{"formula": "NaAuO2", "sg": "#12", "xc": "r²SCAN", "net spin moment [Bohr magnetons per atom]": 0.00}
{"formula": "Sn2(BF4)Cl3", "sg": "#157", "xc": "HSE", "calculated band gap E_g [eV]": 3.54}
{"formula": "HgCo2O4", "sg": "P21/m", "xc": "r2SCAN+U", "net spin moment [Bohr magnetons per atom]": 0.00}
{"formula": "Tl9Te7", "sg": "C2/m", "xc": "r²SCAN", "V/N [Å3/atom]": 33.8}
{"formula": "KCuCdS2", "sg": "#119", "xc": "r²SCAN", "V/N [Å3/atom]": 22.3}
{"formula": "BaAg2Zn", "sg": "#99", "xc": "r²SCAN", "ΔE_f [eV/atom]": -0.09}
{"formula": "Cs2PdSe2", "sg": "#72", "xc": "HSE", "calculated band gap E_g [eV]": 0.00}
{"formula": "Cu2CdSiSe4", "sg": "I-4", "xc": "r²SCAN", "ΔE_f [eV/atom]": -0.46}
{"formula": "NbPO5", "sg": "#10", "xc": "r²SCAN", "high-frequency dielectric constant ε_∞": 3.75, "min. optical phonon freq. [cm^-1]": -68, "highest zone-centre vibrational frequency including the LO shift [cm^-1]": 1290, "highest principal index of refraction": 1.99, "largest principal Born effective charge of Nb [e]": 10.55}
{"formula": "KLi5Se3", "sg": "#156", "xc": "r2SCAN+rVV10", "static k value": 14.0}
{"formula": "Na4BaTe2", "sg": "#11", "xc": "r2SCAN+rVV10", "ΔE_f [eV/atom]": -1.04}
{"formula": "NaAgIn4Sn", "sg": "P4/mmm", "xc": "linear response in PBEsol", "electron-phonon coupling parameter λ_el-ph": 0.83}
{"formula": "Ba2FeH6", "sg": "#225", "xc": "r²SCAN", "V/N [Å3/atom]": 13.4}
{"formula": "LiMgCdIn", "sg": "F-43m", "xc": "r²SCAN", "cohesive energy [eV/atom]": 1.87, "electronic density of states at the Fermi level N(E_F) [per eV per atom]": 0.22}
{"formula": "BaSrSnO4", "sg": "#107", "case": "carriers: electrons", "xc": "a calculation of masses (PBEsol's bands fitted to HSE06's, without spin-orbit coupling)", "m_e* (HSE06, lightest direction) [m₀]": 0.36, "largest principal electron effective mass (HSE06) [m₀]": 0.40, "electron density-of-states effective mass (HSE06) [m₀]": 0.36, "assured electron density-of-states effective mass (HSE06) [m₀]": 0.36, "HSE06 conduction-band complexity factor": 1.0, "assured Fermi surface complexity factor for electrons from HSE06": 1.0}
{"formula": "CaTiF6", "sg": "#148", "xc": "r2SCAN+rVV10", "net spin moment [Bohr magnetons per atom]": 0.00}
{"formula": "Ti2TaRe", "sg": "F-43m", "xc": "r²SCAN", "calculated band gap E_g [eV]": 0.00}
{"formula": "YOsH6", "sg": "#119", "xc": "r²SCAN", "mass density [g/cm³]": 5.68, "decomposition energy (negative if stable) [meV/atom]": 186, "cohesive energy [eV/atom]": 3.53, "electronic density of states at the Fermi level N(E_F) [per eV per atom]": 0.03}
{"formula": "Pd3AuH", "sg": "#221", "xc": "isotropic Eliashberg theory in PBEsol", "T_c (isotropic Migdal–Eliashberg) [K]": 0.0}
{"formula": "BaRh2Ge2", "sg": "#139", "xc": "GGA-PBE", "net spin moment [Bohr magnetons per atom]": 0.00}
{"formula": "CsGaI4", "sg": "I222", "xc": "DD-r2SCANH with spin-orbit coupling", "minimum direct energy gap less the fundamental gap with the dielectric-dependent hybrid DD-r²SCANH [eV]": 0.42}
{"formula": "Ce2SbON", "sg": "#131", "xc": "r²SCAN", "mass density [g/cm³]": 7.14, "decomposition energy (negative if stable) [meV/atom]": -14, "cohesive energy [eV/atom]": 5.85, "electronic density of states at the Fermi level N(E_F) [per eV per atom]": 0.00}
{"formula": "VMo2Re", "sg": "#216", "xc": "r²SCAN", "ΔE_f [eV/atom]": -0.19}
{"formula": "CsTlCO3", "sg": "P3m1", "xc": "r²SCAN", "V/N [Å3/atom]": 21.3}
{"formula": "vacancy-ordered double perovskite Cs2TeI6", "xc": "r2SCAN+rVV10", "lowest optical phonon frequency at Γ [cm^-1]": 16, "highest zone-centre vibrational frequency including the LO shift [cm^-1]": 179, "mean infrared-active phonon frequency [cm^-1]": 52}
{"formula": "CsRbMoO4", "sg": "#156", "xc": "r²SCAN", "ΔE_f [eV/atom]": -2.27}
{"formula": "K3MgIrH6", "sg": "#166", "xc": "r²SCAN", "ΔE_f [eV/atom]": -0.29}
{"formula": "CaHg2TiF6", "sg": "Fm-3m", "xc": "HSE", "calculated minimum vertical gap between the valence and conduction bands [eV]": 2.20}
{"formula": "Mg(CN)2", "sg": "#215", "xc": "r²SCAN", "ΔE_f [eV/atom]": -0.14}
{"formula": "LiYCu4Te4", "sg": "#10", "xc": "r2SCAN+rVV10", "m_e* [m₀]": 0.43}
{"formula": "NbSb2", "sg": "#12", "xc": "r2SCAN+rVV10", "mass density [g/cm³]": 8.22, "decomposition energy (negative if stable) [meV/atom]": -115, "cohesive energy [eV/atom]": 4.46, "electronic density of states at the Fermi level N(E_F) [per eV per atom]": 0.12, "observed": "density = 8.22 g/cm³ (monoclinic)"}
{"formula": "La3GaN", "sg": "#167", "xc": "r²SCAN", "lowest principal value of ρ_e-ph at 300 K from the r2SCAN functional [μΩ-cm]": 62.68, "resistivity anisotropy ρ_max/ρ_min (r2SCAN)": 1.08, "phonon-limited resistivity at 77 K from the Ziman formula (r2SCAN) [μΩ-cm]": 12.86, "r2SCAN phonon-limited TCR at 300 K [% per K]": 0.354, "Drude relaxation time at 300 K (r2SCAN) [fs]": 7.6, "plasma energy ħω_p (r2SCAN) [eV]": 3.17}